Within DFT (r2SCAN), NbVCu2Si4 (P4mm) is found to have a Nb 4d PDOS at EF (states/eV/Nb atom) of 0.42, a V 3d PDOS at EF (states/eV/V atom) of 0.59, a Cu 3d PDOS at EF (states/eV/Cu atom) of 0.025 and a Si 3p PDOS at EF (states/eV/Si atom) of 0.036.
WB2 (Pmmn) was studied in DFT (r2SCAN), where its density of states at the Fermi level equals 0.14 per eV per atom.
NaInPu2Cl8 (P2/m) was studied in r²SCAN+rVV10, where its electron effective mass along the b axis equals 33 m0.
AgHg2InS4 (I-42m) was studied in r²SCAN+rVV10, where its stiffness matrix element C11 equals 71.9 GPa, its stiffness matrix element C12 equals 58.4 GPa, its stiffness matrix element C13 equals 57.4 GPa, its stiffness matrix element C33 equals 70.5 GPa, its stiffness matrix element C44 equals 19.3 GPa and its stiffness matrix element C66 equals 21.1 GPa.
La4CoAu (C2/c) was studied in DFT (r2SCAN), where its net magnetic moment μ equals 0.0 μB per atom.
Within DFT (r2SCAN), FePd15Sn4 (P4/mmm) is found to have a 3d orbital population per Fe atom (occupied states) of 6.3, an EF-referenced center of mass of the occupied Fe 3d partial DOS of -4.17 eV, a 4d orbital population per Pd atom (occupied states) of 9.4, an EF-referenced center of mass of the occupied Pd 4d partial DOS of -2.78 eV, a 5s orbital population per Sn atom (occupied states) of 1.4 and an EF-referenced center of mass of the occupied Sn 5s partial DOS of -7.60 eV.
Within r²SCAN+rVV10, Cs2CaMgSb2 (P-4m2) is found to have a 5p orbital population per Cs atom (occupied states) of 6.0, an occupied Cs 5p band centre relative to the VBM of -9.21 eV, a 5s orbital population per Sb atom (occupied states) of 1.8, an occupied Sb 5s band centre relative to the VBM of -7.66 eV, a 5p orbital population per Sb atom (occupied states) of 4.9 and an occupied Sb 5p band centre relative to the VBM of -0.77 eV.
Within DFT (r2SCAN), Ba2ZnGe2OS6 (P-421m) is found to have a valence-band hole effective mass within the ab plane of 2.2 m0 and a m*h,∥c of 17 m0.
Y3ScRh8 (R3m) was studied in DFT (r2SCAN), where its volume-specific absorption cross-section σ_abs/V of a small sphere in H₂O (400–700 nm) equals 12 μm²/μm³ and its volume-specific absorption cross-section σ_abs/V of a small sphere in H₂O (700–1350 nm) equals 2.9 μm²/μm³.
Within DFT (r2SCAN), Ni3InSnSe2 (R-3m) is found to have a CIELAB lightness L* of 74, a CIELAB a* of 2, a b* value of 0.00 and a chroma C* of 2.
Within DFT (r2SCAN), KFeScS3 (P21/m) is found to have an energy separation to the next valence band of the same spin of 0.40 eV.
LiMoO2 (C2/m) was studied in r²SCAN+U, where its B/G ratio equals 2.41, its longitudinal wave speed cL equals 5.38 km s⁻¹, its transverse elastic wave velocity vt equals 2.78 km s⁻¹, its Debye velocity equals 3.12 km s⁻¹, its Debye temperature equals 429 K and its minimum lattice thermal conductivity equals 1.3 W m-1 K-1.
ScNi3Al2 (P6/mmm) was studied in DFT (r2SCAN), where its CIELAB lightness L* equals 77, its CIELAB a* equals -1, its b* value equals 12 and its chroma C* equals 12.
FeCoSb4 (P2/m) was studied in DFT (r2SCAN), where its net magnetic moment μ equals 0.0 μB per atom.
RbKTeO3 (P-3) was studied in r²SCAN shifted to the HSE06 gap, where its index of refraction at 589 nm for light polarized perpendicular to the c-axis equals 1.78 and its nc(589 nm) equals 1.68.
Within DFT (r2SCAN), La3Pd3Al (Cmcm) is found to have an average Bader charge of La of 1.32 e, an average Bader charge of Pd of -1.52 e and an average Bader charge of Al of 0.60 e.
PuPd2PH (Cmcm) was studied in DFT (r2SCAN), where its nearest-neighbour Pd–H distance equals 1.77 angstrom, its nearest-neighbour Pd–P distance equals 2.51 angstrom and its nearest-neighbour Pu–H distance equals 2.74 angstrom.
Within r²SCAN+rVV10, C15H14O6 (P21) is found to have a 2p orbital population per C atom (occupied states) of 2.6, an occupied C 2p band centre relative to the VBM of -4.60 eV, a 1s orbital population per H atom (occupied states) of 0.7, an occupied H 1s band centre relative to the VBM of -4.94 eV, a 2p orbital population per O atom (occupied states) of 4.5 and an occupied O 2p band centre relative to the VBM of -3.20 eV.
Y11Co4Ga9 (Cmmm) was studied in DFT (r2SCAN), where its 4p orbital population per Ga atom (occupied states) equals 2.3 and its EF-referenced center of mass of the occupied Ga 4p partial DOS equals -2.07 eV.
Ti2Co2Pd (P4/mbm) was studied in DFT (r2SCAN), where its volume per atom equals 14 Å3/atom.
Within DFT (r2SCAN), Mg3AlSn2 (Cmmm) (remark: elastically unstable) is found to have a stiffness matrix element C44 of -3.7 GPa, a stiffness matrix element C55 of 19.8 GPa and a stiffness matrix element C66 of 20.2 GPa.
Within DFT (r2SCAN), NbCo4Zn (F-43m) is found to have a Vzz at the Nb nucleus of 0.00 ×10²¹ V/m², a Vzz at the Co nucleus of -4.91 ×10²¹ V/m², a ηQ(Co) of 0.00, an abs(CQ) for Co of 49.9 MHz, a highest NQR transition frequency for Co of 10.7 MHz and a Vzz at the Zn nucleus of 0.00 ×10²¹ V/m².
Within r²SCAN+rVV10, C12H9ClFNO3 (P-1) is found to have a band gap pressure coefficient of -94.4 meV/GPa, a calculated volumetric deformation potential of the energy gap of 1.22 eV, a calculated change in the smallest direct energy gap per unit volumetric strain of 0.45 eV and a bulk modulus −V(∂P/∂V) of 12.9 GPa.
Within DFT (r2SCAN), Ca2Rh2Zn (Immm) is found to have a maximum ρλ over the transport axes of 28.1 ×10⁻¹⁶ Ω m².
YZr2Ni (P4mm) was studied in DFT (r2SCAN), where its hyperbolic bandwidth equals 0.00 eV and its average interband dielectric loss factor ε″ over the 800–2500 nm band equals 47.
Within r²SCAN shifted to the HSE06 gap + spin-orbit coupling, BaCaBiH (P4/nmm) is found to have a calculated energy difference ΔE (absorption onset minus band gap) of 0.31 eV, a direct optical absorption onset E_onset at 10 μm⁻¹ of 1.95 eV, a linear absorption coefficient (direct transitions, 589 nm) of 17 per μm and a η_max of an ideal 0.5 μm thick solar cell (direct transitions only) of 25.5 %.
Within DFT (r2SCAN), La5Pd (Cmmm) is found to have a La 5d PDOS at EF (states/eV/La atom) of 1.15, a La 4f PDOS at EF (states/eV/La atom) of 0.13 and a Pd 4d PDOS at EF (states/eV/Pd atom) of 0.18.
Within DFT (r2SCAN), Co4NiIr3 (C2/m) is found to have a magnitude of ms(Co) with SOC of 2.14 μB, a magnitude of ms(Ni) with SOC of 0.80 μB, a magnitude of ms(Ir) with SOC of 0.72 μB and a total ms (with SOC) of 11.12 μB per formula unit.
CsTlSc2Br8 (R-3) was studied in r²SCAN+rVV10, where its volume per atom equals 37 Å3/atom.
Within hybrid DFT (HSE06), C10H10Cl4I2N2O2U (C2/m) is found to have a calculated energy band gap of 3.7 eV.
Ba3P3O10Br (P212121) was studied in r²SCAN shifted to the HSE06 gap, where its index of refraction for a-polarized light (589 nm) equals 1.69, its refractive index for 589 nm light polarised parallel to the b-axis equals 1.71 and its nc(589 nm) equals 1.69.
Li3Fe3O8 (C2/m) was studied in r²SCAN+U, where its electron effective mass me* at 12° from a equals 0.90 m0, its electron effective mass along the b axis equals 1.1 m0 and its electron effective mass in a direction tilted 12 degrees from the perpendicular to the ab plane equals 1.2 m0.